{"compound": "tetragonal MgLa2O4", "space_group": "I4/mmm", "method": "LAK", "electron effective mass [m_e]": 0.57}
{"compound": "MgDy2Ni2", "space_group": "P4/mbm", "method": "PBE", "cell volume per atom [A^3/atom]": 20}
{"compound": "hexagonal close-packed Ge", "method": "GFN1-xTB (tight binding)", "density of electronic states g(E) within roughly 0.2 eV on either side of the Fermi level [states/eV per atom]": 0.435, "Fermi-surface average of v_F [10⁵ m/s]": 14.42, "relative total energy (Pm-3m phase taken as zero) [meV per atom]": 473.8}
{"compound": "orthorhombic PbZrO3", "space_group": "Cmcm", "method": "r2SCAN", "d_max from Pb to its first coordination shell [Å]": 2.703}